Calculated properties

Q: What does SevenNet-l3i5 (machine-learned potential) give for ordered Cd0.25Zn0.75O (space group Amm2)?
A: The formation energy is -1.3 eV/atom.

Q: What does MACE-MPA-0 (machine-learned potential) give for Al2C4Nb3Ti3 (space group P3m1)?
A: The formation energy is -0.7 eV/atom.

Task: estimate the PBEsol+D3 result for AlCdGaSe4 (space group I-4).
Answer: formation energy -0.7 eV/atom

Task: estimate the PET-OMat-S (machine-learned potential) result for a 2D sheet of 2H-S2Ta (space group P63/mmc) (1 monolayer) (remark: doubtful: it includes the strain energy of another functional's geometry).
Answer: formation energy -1.1 eV/atom

Q: What does rev-vdW-DF2 give for GeS8Sb4Sn (space group Cm)?
A: The formation energy is -0.4 eV/atom.

Task: estimate the PET-MAD-S 1.6+D3(BJ) (machine-learned potential) result for ordered Hf0.5Zr0.5S2 (space group P2/m).
Answer: formation energy -1.9 eV/atom

Task: estimate the r²SCAN result for α-Ga2O3 (space group R-3c) (remark: doubtful: it includes the strain energy of another functional's geometry).
Answer: formation energy -2.1 eV/atom
When Ga2O3 (β, monoclinic, C2/m) is measured, the formation enthalpy is -2.2576 eV/atom.

Task: estimate the LDA result for SiSeS (space group Ima2) (remark: doubtful: it includes the strain energy of another functional's geometry).
Answer: formation energy -0.5 eV/atom

Q: What does SevenNet-l3i5 (machine-learned potential) give for HfSnO4 (space group P21/c)?
A: The formation energy is -2.6 eV/atom.

Q: What does r2SCAN+D3(BJ) give for a 2D sheet of BiI6Sb (space group R3) (1 monolayer) (remark: doubtful: it includes the strain energy of another functional's geometry)?
A: The formation energy is -0.7 eV/atom.

Q: What does PET-MAD-S 1.6 (machine-learned potential) give for In2Ga4N3As3 (space group Cm)?
A: The formation energy is -0.1 eV/atom.

Task: estimate the MACE-MPA-0 (machine-learned potential) result for Al3Sb2P (space group Cmc21).
Answer: formation energy -0.3 eV/atom